First-principles data

Crystal  System  Method  Remark  Relative energy of the initial state (zero: separated neutral site and H2 gas molecule) [eV]
an O vacancy near the interface of orthorhombic Hf0.5Zr0.5O2(100) on amorphous Al2O3  5.9 Å into the orthorhombic Hf0.5Zr0.5O2 from interface 1, total charge 0, reaction: among the atoms of the O vacancy + H2, a step that breaks Zr-H and Hf-H and forms Hf-H  r²SCAN  one path at one site in one model; the start was held apart, and is no minimum; not checked against measurements  -0.34